At the sX-LDA level, a (100) slab of ErSF (P4/nmm) (film thickness 3.7 Å) (remark: not the ground state) shows a largest spin moment on one atom of 2.934 μB. According to r²SCAN, ordered Hf0.25Ti0.75Ge0.5Si1.5 (C2) has a density of states within about 0.4 eV of the Fermi level of 0.329 states/eV per atom. According to PBEsol, a slab model of the (100) surface of Rh2AgSn2 (~11 Å thick, indexed on the ordered crystal's axes, outermost Rh replaced by Co) has a calculated band gap of 0.00 eV. At the r²SCAN level, V_Pt[0] (next to 12 Pt) in Pt7Al (Fm-3m) (calculated in a cell of 32 atoms) shows a mean outward shift of the defect site's first shell of neighbours of -0.062 Å and a largest shift of a host atom of 0.062 Å. At the MS-PBEl level, BaPd4Ge4 (I4/m) shows a density of states within about 0.2 eV of the Fermi level of 0.291 states/eV per atom. According to LDA, Cd4SnSe2Te3 (C2) has a calculated band gap of 0.00 eV. At the MACE-MPA-0 (machine-learned potential) level, a neutral H interstitial in Sr3BiS4 (I4/mmm) (32-atom cell, from the pure elements) shows a defect formation energy of 0.10 eV. According to r²SCAN, Y2VAsO8 (I-4) (remark: doubtful) has a mean electron mass of 4.04 electron masses.